Calculated properties

compound & symmetry & method & static ε$_{r}$ \\
\hline
RbNa$_{2}$SbO$_{4}$ & I$\bar{4}$2m, No. 121 & GGA-PBEsol & 6.8 \\